Computed values

η-Cu2In in P63/mmc by GGA-PBE => average volume per atom 15.4 Å³/atom